DFT results

When rhombohedral Al2NP [R3m, no. 160] is calculated with r2SCAN, the unit-cell parameter a is 3.458 Å, the cell parameter along the c axis is 17.36 Å, the volumetric mass density is 2.742 g/cm3, the avg. NN distance rNN is 2.025 Å, the d_min(P–first shell) is 2.244 Å and the largest P–ligand distance in the first coordination shell is 2.337 Å.

We ran r2SCAN on orthorhombic TiIrSi2 [Pmc21, no. 26] and found that its bulk resistivity at room temperature is 59.3 μΩ-cm.

When trigonal GaAl2P3 [P31m, no. 157] is calculated with PET-MAD-S 1.6 (machine-learned potential), the formation energy from the elements is -0.66 eV/atom.

When tetragonal V4Rh4Ga2BiSb [I-4, no. 82] is calculated with PBEsol, the lowest zone-center optical phonon frequency (negative if imaginary) is 73.68 cm-1.

When cubic Mn2FeIn [F-43m, no. 216] is calculated with AM05 (remark: not the ground state), the calculated bandgap energy is 0.00 eV.

When tetragonal W2IrPt [I4/mmm, no. 139] is calculated with r2SCAN, the ab-plane ρ × λ is 7.588 10⁻¹⁶ Ω m² and the product of resistivity and electron mean free path along the c direction is 12.65 10⁻¹⁶ Ω m².

When cubic NiSn2 [Fm-3m, no. 225] is calculated with SevenNet-0 (machine-learned potential), the G_Hill is 18.50 GPa, the E_VRH is 51.41 GPa, the second-order elastic constant C11 is 113.4 GPa, the second-order elastic constant C12 is 59.31 GPa, the second-order elastic constant C44 is 14.29 GPa and the isotropic Poisson ratio (VRH) is 0.389.

When zinc-blende InP [F-43m] (+2.4% uniaxial strain along [110]) is calculated with HSE06, the calculated bandgap energy is 1.22 eV. Experiment gives unstrained InP (F-43m) a band gap of 1.41 eV (direct).

We ran HSE06 on tetragonal KAgPo [P4/nmm, no. 129] and found that its calculated Eg (direct) is 0.761 eV and its hole effective mass (harmonic mean over directions) is 0.242 mₑ.

When Ta4CuAgAl6 [C2/m] is calculated with r2SCAN, the volumetric mass density is 9.227 g/cm3, the avg. NN distance rNN is 2.758 Å, the unit-cell parameter a is 7.841 Å, the b lattice parameter is 7.849 Å, the cell parameter along the c axis is 6.484 Å and the angle between the a and c axes of the conventional cell is 107.6 degrees.

When tetragonal ordered HgS0.8Se0.2 [I-4, no. 82] is calculated with PET-OMAD-S (machine-learned potential), the formation energy from the elements is -0.19 eV/atom.

When tetragonal BSi2As [I-42d, no. 122] is calculated with MACE-MPA-0 (machine-learned potential), the formation energy from the elements is 0.05 eV/atom.

When tetragonal Sc2RuIr [P4/mmm, no. 123] (on the lattice of Sc2RuNi) is calculated with LDA, the calculated bandgap energy is 0.00 eV.

We ran HSE06 on rhombohedral RbAu3Si [R3m, no. 160] and found that its calculated bandgap energy is 0.26 eV.

We ran OFR2 on tetragonal BaRh2B2 [I4/mmm, no. 139] and found that its mean density of states in a window of roughly ±0.2 eV centred on EF is 0.249 states/eV per atom.

When cubic NiAlAs [F-43m, no. 216] (on the lattice of NiAlP) is calculated with LDA, the lowest zone-center optical phonon frequency (negative if imaginary) is 258.6 cm-1.